Simulation summary

compound & system & functional & result \\
\hline
gaseous SbHCl2 & name: dichlorohydridoantimony & ωB97M-V//ωB97X-D3(BJ) & Cl 3p character of the vertically ionized orbital 39 %; Sb 5p character of the vertically ionized orbital 32 %; Sb 5s character of the vertically ionized orbital 15 %; H 1s character of the vertically ionized orbital 12 %; RMS radius of the orbital vacated by vertical ionization 2.0 angstrom \\
gaseous InCl3(PMe3) & name: trichloro(trimethylphosphine)indium & ωB97M-V//ωB97X-D3(BJ) & Cl 3p character of the vertically ionized orbital 45 %; P 3p character of the vertically ionized orbital 33 %; C 2p character of the vertically ionized orbital 7 %; H 1s character of the vertically ionized orbital 6 %; P 3s character of the vertically ionized orbital 5 %; RMS radius of the orbital vacated by vertical ionization 2.5 angstrom \\
gaseous NbOCl3 & name: trichlorooxoniobium & ωB97M-V//ωB97X-D3(BJ) & Cl 3p character of the vertically ionized orbital 69 %; O 2p character of the vertically ionized orbital 29 %; RMS radius of the orbital vacated by vertical ionization 2.0 angstrom \\
gaseous Si(SiMe3)Cl3 & name: trichloro(trimethylsilyl)silane & ωB97M-V//ωB97X-D3(BJ) & Cl 3p character of the vertically ionized orbital 36 %; Si 3p character of the vertically ionized orbital 34 %; C 2p character of the vertically ionized orbital 12 %; Si 3s character of the vertically ionized orbital 7 %; H 1s character of the vertically ionized orbital 6 %; portion of the vertically ionised orbital falling outside the shells occupied in the free atoms 4 % \\